Calculated properties

ZrSiO4 (I4_1/amd), vacancy-Al pair (V_O–Al_Si), charge 0, spin 1/2, about Cs symmetry, nucleus: Zr with 7 O at 2.07 to 2.25 Å, 3.69 Å from the atom with the most spin by HSE06 hybrid DFT (remark: the isotropic part is numerically unsure by about 3 MHz; the isotropic part lacks core polarization) => A(⁹¹Zr) principal value (smallest in magnitude) -26.7 MHz, ⁹¹Zr principal hyperfine coupling constant of intermediate magnitude -32.1 MHz, A(⁹¹Zr) principal value (largest in magnitude) -58.6 MHz
HfZrO4 (Pc), vacancy-W pair (V_Hf–W_Hf), polar orthorhombic phase, Hf and Zr in alternate (001) planes, charge -3, spin 1/2, about C1 symmetry, nucleus: Zr with 7 O at 2.04 to 2.27 Å, 3.49 Å from the atom with the most spin by HSE06 hybrid DFT (remark: hardly checked against measurements for such a metal; the isotropic part is numerically unsure by about 3 MHz; the isotropic part lacks core polarization) => A(⁹¹Zr) principal value (smallest in magnitude) -5.27 MHz, ⁹¹Zr principal hyperfine coupling constant of intermediate magnitude -5.91 MHz, A(⁹¹Zr) principal value (largest in magnitude) -6.44 MHz
monoclinic ZrO2 (P21/c), Nb on Zr's site, charge -1, spin 1, about C1 symmetry, nucleus: Zr with 7 O at 2.05 to 2.29 Å, 3.43 Å from the atom with the most spin by HSE06 hybrid DFT (remark: hardly checked against measurements for such a metal; the isotropic part is numerically unsure by about 3 MHz; the isotropic part lacks core polarization) => A(⁹¹Zr) principal value (smallest in magnitude) -2.30 MHz, ⁹¹Zr principal hyperfine coupling constant of intermediate magnitude -2.73 MHz, A(⁹¹Zr) principal value (largest in magnitude) -2.94 MHz
wurtzite AlN (P63mc), S on N's site next to Zr on Al's site, charge +1, spin 1/2, about Cs symmetry, nucleus: Zr with 4 N at 2.04 to 2.42 Å and 1 S at 2.44 Å, part of the defect and with the most spin by HSE06 hybrid DFT (remark: hardly checked against measurements for such a metal; much of the isotropic part may be the PAW potential's error; the isotropic part is numerically unsure by about 3 MHz; the orbital term is left out, and may be large; the isotropic part lacks core polarization) => A(⁹¹Zr) principal value (smallest in magnitude) 68.0 MHz, ⁹¹Zr principal hyperfine coupling constant of intermediate magnitude 70.3 MHz, A(⁹¹Zr) principal value (largest in magnitude) 121 MHz